cubic OsPdP (space group F$\bar{4}$3m, cubic)
functional: HSE06
theoretical band gap: 0.0 eV